Simulation summary

In2 Mn1 Se6 Zr2 (C2/m, monoclinic) / r²SCAN+rVV10 / effective mass of electrons at an angle of 2° to the crystallographic a axis 0.41 m_e / b-axis electron effective mass 1.5 m_e / electron mass 2° off the ab-plane normal 2.3 m_e
Br1 Cl1 Cs1 Cu2 I1 (P21/m, monoclinic) / r²SCAN+rVV10 / effective mass of electrons at an angle of 12° to the crystallographic c axis 0.34 m_e / b-axis electron effective mass 0.43 m_e / CB effective mass m_e* at 12° from the a* direction 0.45 m_e
Th(C2O4)2·2H2O (C2/c, monoclinic) / r²SCAN+rVV10 / effective mass of electrons at an angle of 8° to the crystallographic c axis 7.4 m_e / b-axis electron effective mass 11 m_e
PdC10N2H8I2Cl2 (P-1, triclinic) / r²SCAN+rVV10 / electron effective mass m_e* along the c direction 0.99 m_e / CB effective mass m_e* at 6° from the a* direction 13 m_e / effective electron mass along a direction 6° from [010] 50 m_e
Cd1 Na1 Rb1 Se2 (P3m1, trigonal) / r²SCAN+rVV10 / m_e* (∥ ab) 0.17 m_e / electron effective mass m_e* along the c direction 0.29 m_e
Na2BaSiO4 (I-42m) / r²SCAN / m_e* (∥ ab) 0.43 m_e / electron effective mass m_e* along the c direction 0.49 m_e
Au1 In1 Te2 (I-42m, tetragonal) / r²SCAN+rVV10 / m_e* (∥ ab) 0.28 m_e / electron effective mass m_e* along the c direction 0.34 m_e
Ag1 Cl6 Rb1 Zn2 (C2/c, monoclinic) / r²SCAN+rVV10 / effective electron mass at 30° to the [101] direction 0.39 m_e / effective electron mass at 9° to the [10−1] direction 0.47 m_e / b-axis electron effective mass 0.52 m_e
I6 K1 U1 (C2/m, monoclinic) / r²SCAN+rVV10 / effective mass of electrons at an angle of 18° to the crystallographic a axis 6.2 m_e / electron mass 18° off the ab-plane normal 8.6 m_e / b-axis electron effective mass 21 m_e
Al1 Co1 Dy3 S7 (P63, hexagonal) / r²SCAN / m_e* (∥ ab) 23 m_e / electron effective mass m_e* along the c direction 3.0 m_e
calcium magnesium silicide (P-62m, hexagonal) / r²SCAN / m_e* (∥ ab) 0.44 m_e / electron effective mass m_e* along the c direction 0.082 m_e
C18H22N2O4 (P-1, triclinic) / r²SCAN+rVV10 / electron effective mass along [110] 1.8 m_e / effective electron mass at 3° to the [1−10] direction 2.7 m_e